DFT results

## reaction [CH3][N]1[SiH]2[N]([CH3])[C]12[CH3]* → cyclo[C(CH3)N(CH3)SiHN(CH3)]* on Ir(111)
r2SCAN+rVV10//rev-vdW-DF2 results
remark: the same calculation in rev-vdW-DF2 missed its lab check; it probably has a faster way to split; further bonds break past the saddle
E_a,app (from the gas-phase reactant): -4.27 eV

## amorphous SiO2 surface model (OH coverage = 4.1 nm⁻²), band of the antisymmetric Si-O stretch of O bonded to two Si (the lower in wavenumber of 2 such; one mode per cell) at the reacting site after the step O-H* + O-SiCl3* → (O)2SiCl2* + HCl (earlier: SiCl4 binds at O-H and loses Cl as HCl), cell area 1.5 nm²
rev-vdW-DF2 results
remark: not checked against measurements; one small patch, and a learned potential made the glass; the product may have lower forms
infrared intensity per cell for polarization perpendicular to the surface: 140 km/mol

## elemental silicon in #227, ordered C-for-Si substitution (1 per 8 Si sites), P-43m Si7C cell, zero net charge, (111)[11-2] shear deformation with all other strains free to relax
RPBE results
shear component of the Cauchy stress at an imposed shear strain of 1.4%: 0.88 GPa
shear component of the Cauchy stress at an imposed shear strain of 3.5%: 2.13 GPa
shear component of the Cauchy stress at an imposed shear strain of 7%: 3.91 GPa
shear component of the Cauchy stress at an imposed shear strain of 10.5%: 5.25 GPa
shear component of the Cauchy stress at an imposed shear strain of 14%: 6.06 GPa
shear component of the Cauchy stress at an imposed shear strain of 17.5%: 6.53 GPa

## cyclo[C(CC)CHCH(O)CHCH]* on Ru(10-11)
optB88-vdW//rev-vdW-DF2 results
remark: the same calculation in rev-vdW-DF2 missed its lab check
ΔE_form with CH4, H2O and H2 gases as the energy reference: 6.67 eV

## monoclinic HfO2 in P21/c, vacancy of O next to a vacancy of O, in its lowest form at each charge
HSE06 results
remark: the supercell may bias an open shell's anisotropy; not checked against measurements
strain derivative of the defect formation energy, dE_f/dε, for biaxial tension in the (001) plane, q = -1, E_F at the VBM: -26 meV/%
formation energy change per unit tensile strain under [100] uniaxial stress, q = -1, E_F at the valence band maximum: -54 meV/%

## the reaction AlH(CH3)Br* → AlH(CH3)* + Br* on Al-terminated γ-TiAl(110)
RPBE//rev-vdW-DF2 results
remark: this method puts whole depositions too far uphill
reaction energy with each species adsorbed separately: 0.09 eV

## elemental tantalum in #229, uniaxial strain ε_zz, z ⊥ (111), ε_xx = ε_yy = ε_xy = 0
r2SCAN results
remark: past the first instability in r2SCAN
in-plane normal stress along [1-10] at maximum stress (tension positive): 26.2 GPa
tension-positive in-plane direct stress at right angles to [1-10] at the highest stress reached: 26.2 GPa
shortest Ta–Ta bond length at peak stress among bonds present in the unstrained crystal: 3.02 angstrom
maximum Ta-Ta distance at maximum stress among pairs that are neighbors at zero strain: 4.06 angstrom

## bixbyite In2O3 in Ia-3, interstitial O, charge +1, spin 1/2, about C1 symmetry, nucleus: In with 6 O at 2.08 to 2.26 Å, 2.18 Å from the atom with the most spin
PBEsol on HSE06 geometries results
¹¹⁵In nuclear quadrupole coupling constant: 204 MHz
Voronoi spin population of the atom: -0.002 electrons

## β-Si3N4(0001) covered with NH2 (6.0 nm⁻²) and NH (6.0 nm⁻²), band of the rock of NH2 bonded to Si (2 modes per cell) at the reacting site before the step N-H* + Si(nPr)Cl3 → N-Si(nPr)Cl2* + HCl, cell area 1.5 nm²
rev-vdW-DF2 results
remark: not checked against measurements; less sure, as it couples to atoms that were held
infrared intensity per cell for polarization perpendicular to the surface: 0.0 km/mol

## gas-phase dissociation SnMe2(iPr) → SnMe(iPr) + CH3
B2GP-PLYP-D3(BJ)//ωB97X-D3(BJ) results
remark: not checked against measurements
BDE(0 K): 1.64 eV

## wurtzite GaN containing 33.3 at.% gadolinium relative to total cations, fully relaxed Ga32Gd16N48 supercell, one special quasi-random structure
HSE06 on r2SCAN+rVV10 geometries results
remark: this method missed its lab check; 4f levels left out
theoretical E_g (counting any defect levels): 2.90 eV

## sapphire (aluminum(III) oxide), germanium-vacancy pair (Ge_Al–V_Al), charge -1, spin 1/2, about C1 symmetry, nucleus: O with 4 Al at 1.87 to 2.02 Å, 2.5 Å from the atom with the most spin
r2SCAN on HSE06 geometries results
remark: in a test radical the isotropic part was over 25% off the all-electron value
isotropic ¹⁷O hyperfine constant A_iso: -20.8 MHz
anisotropic part b of the ¹⁷O hyperfine interaction (A∥ = a_iso + 2b): -20.9 MHz